1. aqueous-phase silicon–oxygen bond scission by H3PO4 in silicon oxynitride modeled as the Si(NH2)3-OSiH3 cluster, 3 additional explicit water molecules, 1 M etchant, associative mechanism: B3LYP-D4/C-PCM (remark: this method missed its lab check; probably overstates the barrier, as another protonated group would leave first) Gibbs free energy rise ΔG (25 °C, between the two barrier-defining points of ωB97M-V) 88.8 kJ mol⁻¹
2. aqueous cleavage of the Si-Cl bond of Si(OSiH3)(OH)2-Cl (a cluster model of SiO2 with leftover Cl) by water (helped by HF), 3 additional explicit water molecules, 1 M etchant, associative mechanism: B3LYP-D4/C-PCM (remark: this method missed its lab check) Gibbs free energy rise ΔG (25 °C, between the two barrier-defining points of ωB97M-V) 53.2 kJ mol⁻¹
3. HF2⁻-induced Si–H bond rupture in Si(SiH3)(OH)2-H (a molecular model of silicon) in aqueous media, 3 additional explicit water molecules, 1 M etchant, associative mechanism: B3LYP-D4/C-PCM (remark: this method missed its lab check) Gibbs free energy rise ΔG (25 °C, between the two barrier-defining points of ωB97M-V) 50.3 kJ mol⁻¹
4. reaction of H3PO4 with Ge(OH)3–OGeH3 (model compound for GeO2) that cleaves the Ge–O linkage in aqueous solution, 3 additional explicit water molecules, 1 M etchant, associative mechanism: B3LYP-D4/C-PCM (remark: this method missed its lab check) Gibbs free energy rise ΔG (25 °C, between the two barrier-defining points of ωB97M-V) 27.8 kJ mol⁻¹